Simulation summary

formula & symmetry & case & method & mean atomic volume [Å^3/atom] \\
\hline
ZrNb3MoN5 & Imm2 & - & GGA-PBEsol & 10.7 \\
Pd6BiAs & R-3m & +1.5% uniaxial strain along [0001] & MACE-MPA-0 (machine-learned potential) & 17.0 \\
Hf2WS2Se4 & P3m1 & -2.4% axial strain in the [1-100] direction & r2SCAN+rVV10 & 22.9 \\
TiCr2AlC2 (chromium titanium aluminum carbide) & P6_3/mmc & under 20 GPa pressure & GGA-PBEsol & 9.7 \\